{"compound": "PrZnSbO", "space_group": "P4/nmm, No. 129", "method": "PBEsol+SOC", "largest spin moment on one atom [μB]": 1.873, "largest orbital moment on one atom, in size [μB]": 2.062}
{"compound": "orthorhombic perovskite zinc metagermanate", "system": "substitutional bismuth on the germanium site (Bi(Ge)), 1 out of 8", "method": "r²SCAN+D3(BJ)", "largest spin moment on one atom [μB]": 0.149}
{"compound": "Sr2FeNiO6", "space_group": "Fm-3m, No. 225", "system": "neutral oxygen-site vacancy (V(O)), calculated in a cell of 40 atoms", "method": "DFT-r2SCAN", "largest spin moment on one atom [μB]": 2.937}
{"compound": "CrZrTaC3", "space_group": "Imm2, No. 44", "system": "substitutional nitrogen on the carbon site (N(C)) (site 1 of 3), 1 out of 15", "method": "DFT-PBEsol", "remark": "doubtful: the result may have an error that comes from the set-up or the analysis", "largest spin moment on one atom [μB]": 1.822}
{"compound": "(11-20)-oriented SrMnTeO6 surface", "space_group": "P312, No. 149", "system": "5.1 Å slab", "method": "DFT-r2SCAN", "largest spin moment on one atom [μB]": 2.332}
{"compound": "neodymium metaborate", "space_group": "C2/c, No. 15", "method": "PBEsol+SOC", "remark": "doubtful", "largest spin moment on one atom [μB]": 2.780, "largest orbital moment on one atom, in size [μB]": 1.803}
{"compound": "Ba4PtP", "system": "(001)-oriented film, approximately 10 Å thick, indexed in the ordered unit cell, with Rh on the outermost Pt sites", "method": "DFT-HSE06", "largest spin moment on one atom [μB]": 0.021}
{"compound": "SrReF6", "space_group": "Fm-3m, No. 225", "method": "DFT-r2SCAN", "largest spin moment on one atom [μB]": 1.781}